Simulation summary

Sb in a void of the film (site 2, with 4 Zr and 5 Si as neighbours) at a contact of amorphous Zr0.50Si0.50 on Si, sample 2; r²SCAN (VASP, relaxed, force limit: 0.05, spin orbit: False); segregation energy from the bulk: -1.14 eV; shift of the electron barrier: -0.003 eV; volume added by the dopant: 19.5 Å³
B for Si in plane 1 (site 2, with 1 Ni and 3 Si as neighbours) at a contact of amorphous Ni0.50Si0.50 on Si, sample 3; r²SCAN; volume added by the dopant: -10.5 Å³; energy left once the dopant is taken out: 0.0011 eV; volume change left once the dopant is taken out, in size: 0.35 Å³
interstitial Al in the amorphous film of an a-Ti0.50Si0.50/Si contact (site 1, 2 Ti and 6 Si neighbors, wide sample 3); r²SCAN; volume added by the dopant: 16.6 Å³; energy left once the dopant is taken out: 0.0022 eV; volume change left once the dopant is taken out, in size: 0.0070 Å³
Cu Σ13(510) grain boundary (structure 2) with a vacancy at the tight site; r²SCAN (VASP, on a learned potential's structure, cutoff ev: 450, grain ang: 12.5, mesh ang: 32, relaxed ang: 9); segregation energy per defect: -1.40 eV; boundary energy: 0.962 J/m²
Si/amorphous Ti0.50Si0.50 interface (sample 11) with B in place of Si at site 1 of layer 1 (neighboring atoms: 3 Ti and 3 Si); HSE06 + SOC; segregation energy from the bulk: -0.61 eV; shift of the electron barrier: 0.034 eV
Sn for Si in plane 1 (site 1, with 3 Ti and 3 Si as neighbours) at a contact of amorphous Ti0.50Si0.50 on Si, sample 7; r²SCAN (VASP, relaxed, k points: 4, spin orbit: False); segregation energy from the bulk: -0.05 eV; shift of the electron barrier: -0.058 eV; volume added by the dopant: 9.87 Å³
Ru (11-22) grain boundary with C at interstitial site 1; r²SCAN; segregation energy per defect: -1.01 eV; excess volume: 0.290 Å; specific resistance: 0.421 fΩ m²
insertion reaction of SiHBr with the H3Si–SnH3 σ bond; ωB97M-V (PySCF, def2-TZVPD); insertion barrier: 4.65 kJ/mol
Σ = 19 (331) rhodium grain boundary with a substitutional fluorine solute on the expanded site; r²SCAN (our DFT code, on a learned potential's structure, mesh ang: 32); segregation energy per defect: -2.44 eV; boundary energy: -1.21 J/m²
C-segregated Σ3(112) Mo GB (2-fold cell, interstitial site 1); r²SCAN; segregation energy per defect: -1.56 eV; excess volume: 0.327 Å; specific resistance: 0.785 fΩ m²
O hopping along Si⁰-Si²⁺-O at a Si(001)/SiO2 interface, model A (entry 35: Si-Si 2.37 Å, Si-O-Si 142°) with charge +1; HSE; migration barrier: 6.56 eV
monolayer Nb/W(110) surface with adsorbed oxygen; r²SCAN (VASP, free layers: 3, k points: 12, layers: 6, spin orbit: False); O adsorption energy at 1/4 ML: -5.03 eV; O adsorption energy from 1/4 to 1/2 ML: -4.59 eV; O adsorption energy from 1/2 to 1 ML: -3.73 eV
oxygen on two atomic layers of platinum supported on the (111) face of palladium; the mean of r²SCAN and BEEF-vdW; O adsorption energy at 1/4 ML: -1.06 eV; energy of swapping the top two layers under oxygen: 0.00 eV/atom
a Σ27(115) grain boundary in Cu with O in hole 1; HSE06 (our DFT code, on a learned potential's structure, mesh ang: 32); segregation energy per defect: -0.83 eV
Σ27(115) copper grain boundary with sulfur replacing the host atom at the spacious site; r²SCAN (our DFT code, on a learned potential's structure, mesh ang: 45); segregation energy per defect: -0.37 eV; boundary energy: 0.45 J/m²
germanium contacted by amorphous Ni0.50Ge0.50 (sample 3) with P in place of Ge at site 1 of plane 3 (4 neighboring Ge atoms); r²SCAN; volume added by the dopant: -1.62 Å³; energy left once the dopant is taken out: 0.00014 eV; volume change left once the dopant is taken out, in size: 0.37 Å³
B-doped W Σ19(116) grain boundary (interstitial site 2); HSE06 (our DFT code, on a learned potential's structure, coarse mesh); segregation energy per defect: -4.07 eV; boundary energy: 0.94 J/m²
P substituting for Ge in an amorphous Ti0.33(Si,Ge)0.67 contact film on Si0.5Ge0.5 (sample 3, site 3, 4 Ti and 2 Si neighbors); PET-MAD (a learned potential, unrelaxed); segregation energy from the bulk: -0.64 eV
insertion reaction of AlH with the H3Si–OH σ bond; CCSD(T) (Psi4, jul-cc-pV(D+d)Z); insertion barrier: 16.25 kJ/mol
σ-bond insertion of SiCl2 into ClH2Si–Cl; MP2 (PySCF, basis: jun-cc-pV(Q+d)Z); insertion barrier: 31.57 kJ/mol
phosphorus diffusion via Si³⁺-O-Si⁴⁺ across site 26 (Si-O-Si bond angle of 138°) in model B of the SiO2/Si(110) interface; r²SCAN (VASP, on a learned potential's structure); formation energy relative to the atom in crystalline Si: 4.71 eV
a Σ27(552) grain boundary in Mo with S for its tight atom; r²SCAN (VASP, on a learned potential's structure, cutoff ev: 450, mesh ang: 32, semicore: True); segregation energy per defect: -2.63 eV
B for Si in plane 1 (site 2, with 3 Hf and 3 Si as neighbours) at a contact of amorphous Hf0.50Si0.50 on Si, sample 3; HSE06 (our DFT code, unrelaxed, spin orbit: False); segregation energy from the bulk: -1.61 eV; shift of the electron barrier: 0.141 eV
selenium impurity occupying germanium site 3 in plane 5, surrounded by 1 Ge and 3 Si, at an amorphous Ti0.50(Si,Ge)0.50 contact on Si0.5Ge0.5 (sample 4); r²SCAN (VASP, relaxed); segregation energy from the bulk: -0.33 eV; shift of the electron barrier: -0.547 eV; volume added by the dopant: 11.5 Å³
wide model 1 of the a-Ti0.50Si0.50/Si interface with P_Si in plane 4 (site 8, 4 Si in the first shell); HSE06 + SOC; segregation energy from the bulk: -0.31 eV; shift of the electron barrier: -0.291 eV
oxygen on Pd(111) at +5% strain; r²SCAN (VASP, free layers: 2, k points: 12, layers: 4); O adsorption energy at 1/4 ML: -1.72 eV
boron diffusion along the Si²⁺-O-Si³⁺ bridge (site 19, bond angle 148°) in model B of the SiO2/Si(001) interface at a strain of -1.2%; PET-MAD (a learned potential); energy change in the hop: 0.530 eV
Ir Σ11(113) grain boundary with N at interstitial site 3; LDA (VASP, on a learned potential's structure, mesh ang: 32); segregation energy per defect: -1.32 eV
O* on Al_ML/Mo/Al(111); the mean of r²SCAN and BEEF-vdW; O adsorption energy at 1/4 ML: -4.18 eV; O adsorption energy from 1/4 to 1/2 ML: -4.46 eV; O adsorption energy from 1/2 to 1 ML: -5.19 eV; change in work function at 1/4 ML: 0.05 eV; upright O vibration at 1/4 ML: 375 cm⁻¹; energy of swapping the top two layers under oxygen: 0.99 eV/atom
S diffusion along Si³⁺–O–Si⁴⁺ at the Si(111)/SiO2 interface (model E, across site 45, Si–O–Si bond angle 151°); HSE; formation energy relative to the atom in crystalline Si: 1.13 eV; energy change in the hop: 0.580 eV; migration barrier: 1.06 eV
oxygen adsorbed on Ti(0001) after dosing 100 L O2 at 350 K; the mean of r²SCAN and BEEF-vdW (remark: a bulk oxide is more stable); adsorption energy of the last O atoms: -4.48 eV; mean O adsorption energy: -5.48 eV
a Σ9(221) grain boundary in Mo with its roomy atom taken out; HSE06 (our DFT code, on a learned potential's structure, coarse mesh); segregation energy per defect: -0.469 eV; boundary energy: 4.243 J/m²